- rhombohedral TlICl6 [R-3m, #166]: r²SCAN lowest optical phonon at the zone centre (negative if imaginary) -60.59 cm⁻¹
- Pb4CdTe5 [Immm]: PET-OMat-S (machine-learned potential) lowest optical phonon at the zone centre (negative if imaginary) -45.64 cm⁻¹
- tetragonal Li2YbErF8 (lithium ytterbium erbium fluoride) [I-4, #82]: SevenNet-0 (machine-learned potential) lowest optical phonon at the zone centre (negative if imaginary) 82.58 cm⁻¹
- orthorhombic intermetallic ZrCoNiCu [Pmmm, #47]: PBEsol lowest optical phonon at the zone centre (negative if imaginary) 149.5 cm⁻¹
- carbon dioxide phase III, at 6 GPa: BEEF-vdW lowest optical phonon at the zone centre (negative if imaginary) 92.80 cm⁻¹
- trigonal ordered Ba0.5Sr0.5Al2O4 [P-31m, #162]: rigid-ion Morse (force field) lowest optical phonon at the zone centre (negative if imaginary) 102.5 cm⁻¹
- tetragonal ordered Hf0.5Zr0.5SnO4 [P422, #89]: PET-OMat-S (machine-learned potential) lowest optical phonon at the zone centre (negative if imaginary) -53.02 cm⁻¹
- C20H18 [C2], at 3 GPa: rVV10 lowest optical phonon at the zone centre (negative if imaginary) 60.84 cm⁻¹
- layered lithium chromium oxide, +1.6% uniaxial strain along [0001], other dimensions held: MACE-MPA-0 (machine-learned potential) (remark: not the ground state) lowest optical phonon at the zone centre (negative if imaginary) 135.9 cm⁻¹
- Nb8Cr [I4/mmm]: r²SCAN lowest optical phonon at the zone centre (negative if imaginary) 109.9 cm⁻¹
- monoclinic Ti3VO8 (titanium vanadium oxide) [Pm, #6]: PET-OMat-S (machine-learned potential) lowest optical phonon at the zone centre (negative if imaginary) 25.73 cm⁻¹
- tetragonal intermetallic Ti3Cu2Al [P4/mmm, #123]: PET-OMat-S (machine-learned potential) lowest optical phonon at the zone centre (negative if imaginary) 107.6 cm⁻¹
- rhombohedral intermetallic Ru3Cu2 [R-3m, #166]: PBEsol lowest optical phonon at the zone centre (negative if imaginary) 64.95 cm⁻¹
- cubic CoCuSb (cobalt copper antimonide) [F-43m, #216]: PBEsol lowest optical phonon at the zone centre (negative if imaginary) 162.4 cm⁻¹
- monoclinic MgCd3Zn2Se6 (magnesium cadmium zinc selenide) [Cm, #8]: PET-OMat-S (machine-learned potential) lowest optical phonon at the zone centre (negative if imaginary) 37.35 cm⁻¹
- rhombohedral AlCdPTe [R3m, #160]: PBEsol lowest optical phonon at the zone centre (negative if imaginary) 49.21 cm⁻¹
- cubic titanium trialuminide, -2% uniaxial strain along [110]: r²SCAN lowest optical phonon at the zone centre (negative if imaginary) 271.4 cm⁻¹
- trigonal CuRhF6 (copper rhodium fluoride) [P-31c, #163]: MACE-MPA-0 (machine-learned potential) lowest optical phonon at the zone centre (negative if imaginary) 55.92 cm⁻¹
- rhombohedral intermetallic WCu4 [R-3m, #166]: EAM (force field) lowest optical phonon at the zone centre (negative if imaginary) 39.96 cm⁻¹
- In5CN4 [I4/m]: PET-OMAD-S (machine-learned potential) lowest optical phonon at the zone centre (negative if imaginary) 128.2 cm⁻¹
- orthorhombic CaCsClBr2 [Cmcm, #63]: r²SCAN lowest optical phonon at the zone centre (negative if imaginary) 40.52 cm⁻¹
- tetragonal CuAlTiSe4 (copper aluminum titanium selenide) [I-4, #82]: PBEsol lowest optical phonon at the zone centre (negative if imaginary) 51.23 cm⁻¹, onset of strong absorption (10 per μm) 1.375 eV, reflectance at 589 nm 38.13 %, refractive index at 589 nm 3.510, extinction coefficient at 589 nm 1.533, refractive index at 193 nm 1.898
- triclinic C14H12N2S4 [P-1, #2], at 4 GPa: MACE-MPA-0+D3(BJ) (machine-learned potential) lowest optical phonon at the zone centre (negative if imaginary) 63.60 cm⁻¹
- rhombohedral Al4HgAs4Se [R3m, #160]: PET-OMAD-S+D3(BJ) (machine-learned potential) lowest optical phonon at the zone centre (negative if imaginary) 21.55 cm⁻¹
- tetragonal VKF2Cl2 [P4/mmm, #123]: MACE-MPA-0 (machine-learned potential) lowest optical phonon at the zone centre (negative if imaginary) 78.44 cm⁻¹
- cubic K2ZrTaS6 (potassium zirconium tantalum sulfide) [Fm-3m, #225]: MACE-MPA-0 (machine-learned potential) lowest optical phonon at the zone centre (negative if imaginary) -57.49 cm⁻¹
- tetragonal Sr2Pt3Sb4 (strontium platinum antimonide) [P-4m2, #115]: PBEsol lowest optical phonon at the zone centre (negative if imaginary) -55.43 cm⁻¹
- Ni2CdZnSe4 [I-42m]: PET-OMat-S (machine-learned potential) lowest optical phonon at the zone centre (negative if imaginary) 53.96 cm⁻¹
- Sr3NiN2O [P4/mmm]: SevenNet-l3i5 (machine-learned potential) (remark: not the ground state) lowest optical phonon at the zone centre (negative if imaginary) 80.77 cm⁻¹
- orthorhombic CS2 (carbon disulphide) [Cmce, #64], at 1 GPa: rVV10 lowest optical phonon at the zone centre (negative if imaginary) 48.24 cm⁻¹
- tetragonal intermetallic VNb2Mn3 [I4/mmm, #139]: MACE-MPA-0 (machine-learned potential) lowest optical phonon at the zone centre (negative if imaginary) 90.35 cm⁻¹
- Pb4HgS5 [I4/mmm]: PET-MAD-S 1.6 (machine-learned potential) lowest optical phonon at the zone centre (negative if imaginary) -51.10 cm⁻¹